amorphous Al2O3 with 7.2 OH per nm², reaction SiMe2(nBu)(NMe2) → SiMe2(nBu)* + NMe2* (SiMe2(nBu)(NMe2) = butyl(dimethylamino)dimethylsilane), 2.22 nm² cell
functional: HSE06-D3(BJ)//r2SCAN+rVV10
remark: r2SCAN+rVV10 missed its lab check on barriers; one patch of a glass that a learned potential made; the slab has a lower form
energy barrier with respect to the adsorbed state: 1.63 eV
transition-state energy relative to the separated reactants: 0.16 eV

Si(100)-(2×1):H with one H on each dimer atom, etch step (*Si)2(*SiH)SiF + HF(g) → (*Si)(*SiH)SiF2 + *SiH (HF breaking the Si-Si back bond), 1.18 nm² cell
functional: RPBE//r2SCAN+rVV10
remark: r2SCAN+rVV10 missed its lab check on barriers
reaction barrier with respect to the adsorbed reactant: 1.59 eV
transition-state energy relative to the separated reactants: 1.53 eV
reverse reaction barrier: 1.85 eV

a-Si3N4 slab terminated by NH2 (4.3 nm⁻²) and NH (4.3 nm⁻²), reaction N-H* + MoCl5 → N-MoCl4* + HCl at a full inhibitor layer of butanoic acid (bound by nPrCOOH + NH2* → C4H7O2* + NH3; 4.3 per nm²), 1.16 nm² cell
functional: optB88-vdW//r2SCAN+rVV10
remark: not checked against measurements; from a constrained structure, not a true saddle; its edge-sharing tetrahedra may be unusually reactive; its electronic state is in doubt; one patch of a glass that a learned potential made; the slab has a lower form
energy barrier with respect to the adsorbed state: 1.93 eV

otherwise clean Ge(001)-2×1 at ε∥ = +1.5%, reaction BH2* → BH* + H* (decomposition of an adsorbed fragment; the group's H moves to a surface Ge atom that is three or more bonds from its site, and its B atom bonds to a surface Ge atom that is bonded to its site) at the two atoms of one dimer (Ge-BH2 and Ge-H), 2.64 nm² cell
functional: r2SCAN+rVV10
remark: this method missed its lab check on barriers; the surface rearranged as it relaxed
forward reaction barrier, Ea,fwd: 1.72 eV
Ea,rev: 1.22 eV

hydroxylated monoclinic HfO2(-111), with 2.3 terminal OH and 2.3 bridging OH per nm², reaction O-Hf(NEtMe)3* + H2O → O-Hf(NEtMe)2(OH)* + HNEtMe (co-reactant's ligand exchange; following O-H* + Hf(NEtMe)4 → O-Hf(NEtMe)3* + HNEtMe; the grafted Hf is bonded to two O of the surface), 1.31 nm² cell
functional: RPBE//r2SCAN+rVV10
remark: r2SCAN+rVV10 missed its lab check on barriers; a higher saddle may lie on the way; the barrier may be largely the molecule's release from another site
activation energy with respect to the adsorbed reactant: 1.12 eV
transition-state energy relative to the separated reactants: 0.61 eV
Ea,rev (from adsorbed products): 0.76 eV

bare (10-10) surface of GaN, etch step (*N)2(*NH)GaCl → the surface without it + GaCl(g) (GaCl leaving; once the site has reacted with 1 HCl), 0.99 nm² cell
functional: RPBE//r2SCAN+rVV10
remark: not checked against measurements; a higher saddle may lie on the way; a spin crossing wasn't calculated; it's only for a move to another site; the saddle covers only part of the step; the saddle may be that of another motion
kinetic barrier: 2.91 eV
Ea,rev (from adsorbed products): 0.19 eV
maximum energy increase from any state to any later state along the reaction path, counting desorption: 4.91 eV

wurtzite-type ZnO(10-10), clean surface, ligand transfer O* + CCl4 → O-CCl3* + Cl*, which hands Cl to a top Zn atom (originally bonded to 3 O), 1.34 nm² cell
functional: rev-vdW-DF2//r2SCAN+rVV10
remark: not checked against measurements
reaction barrier with respect to the adsorbed reactant: 0.74 eV
transition-state energy relative to the separated reactants: 0.09 eV
overall activation energy, taken as the largest climb from any state to a later one: 0.74 eV

alpha-cristobalite SiO2 (101) surface, single silanol coverage 4.9 /nm², reaction O-H* + SiMe3(NEt2) → O-SiMe2(NEt2)* + CH4 (first ligand exchange), 1.63 nm² cell
functional: ωB97M-V//r2SCAN+rVV10 with a CCSD(T) cluster correction
remark: r2SCAN+rVV10 missed its lab check on barriers
activation energy with respect to the adsorbed reactant: 2.04 eV
transition-state energy relative to the separated reactants: 1.08 eV
Ea,rev (from adsorbed products): 3.24 eV
energetic span δE, max(Ej − Ei) with state j after state i, desorption included: 2.04 eV

Rh(111) with 4.0×10¹⁴ cm⁻² Br adsorbed on the terrace, etch step *RhBr + *Br → RhBr2(g) (the Rh is an adatom, and takes Br from the terrace), 0.99 nm² cell
functional: RPBE//r2SCAN+rVV10
remark: not checked against measurements; a higher saddle may lie on the way; another form of the site takes a further ligand with no barrier; its electronic state is in doubt; r2SCAN+rVV10's magnetism here may be an artefact
ΔE‡: 0.09 eV
reverse activation barrier relative to the adsorbed products: 0.44 eV

amorphous TiO2 with 4.1 OH per nm², reaction O-H* + MoCp2H2 → O-MoH(C5H5)2* + H2 (MoCp2H2 = bis(cyclopentadienyl)dihydridomolybdenum), 1.46 nm² cell
functional: rev-vdW-DF2//r2SCAN+rVV10
remark: r2SCAN+rVV10 missed its lab check on barriers; one patch of a glass that a learned potential made
energy barrier with respect to the adsorbed state: 1.36 eV
transition-state energy relative to the separated reactants: 0.15 eV

bare TiN(100) surface, reaction [C4H10O3Si]H* + Ru(EtCp)2 → [C4H10O3Si]Ru(EtCp)* + EtCpH (Ru(EtCp)2 = bis(ethylcyclopentadienyl)ruthenium) at a full inhibitor layer of butyltrihydroxysilane (bound by Si(nBu)(OH)3 → SiC4H11O3* + ½ H2; 5.6 per nm²), 1.78 nm² cell
functional: r2SCAN+rVV10
remark: not checked against measurements; from a constrained structure, not a true saddle; its electronic state is in doubt
energy barrier with respect to the adsorbed state: 8.81 eV

amorphous WO3 with 4.1 OH/nm² (model of the native oxide on W), reaction Hf(MeCp)2Me(OMe) → Hf(MeCp)2(OMe)* + Me* (Hf(MeCp)2Me(OMe) = methoxo(methyl)bis(methylcyclopentadienyl)hafnium), 1.46 nm² cell
functional: optB88-vdW//r2SCAN+rVV10
remark: r2SCAN+rVV10 missed its lab check on barriers; a lower path may exist; one patch of a glass that a learned potential made
energy barrier with respect to the adsorbed state: 1.31 eV
transition-state energy relative to the separated reactants: -0.23 eV